Calculated properties

When a nitrogen–boron divacancy (V_N–V_B) in h-BN (at the measured lattice, charge -1, spin 1/2, about C2v symmetry, nucleus: B with 3 N at 1.44 to 1.47 Å, 3.81 Å from the atom with the most spin, mean of 2 alike) is calculated with DFT-HSE06, the e²qQ/h for ¹¹B is 3.66 MHz, the η is 0.11, the spin density integrated over the atom's Voronoi cell is 0.004 electrons, the s contribution to the site's PAW-sphere spin magnetisation is 0.001 electrons and the integrated p spin density inside the atomic PAW sphere is 0.002 electrons. We ran r²SCAN on HSE06 geometries on B on Si's site next to interstitial Fe in diamond cubic Si in Fd-3m (charge 0, spin 3/2, about C3v symmetry, nucleus: B with 4 Si at 2.07 to 2.13 Å and 1 Fe at 2.26 Å, part of the defect, 2.26 Å from the atom with the most spin) and found that its e²qQ/h for ¹¹B is -0.36 MHz and its spin density integrated over the atom's Voronoi cell is 0.040 electrons. When the Si vacancy complexed with a B dopant on a Si site (V_Si–B_Si) in zinc-blende Si0.5Ge0.5 (an ordered alloy, charge 0, spin 1/2, about Cs symmetry, nucleus: B with 4 Ge at 2.07 to 2.18 Å, part of the defect, 6.01 Å from the atom with the most spin) is calculated with r²SCAN on HSE06 geometries, the e²qQ/h for ¹¹B is 0.53 MHz and the spin density integrated over the atom's Voronoi cell is 0.006 electrons.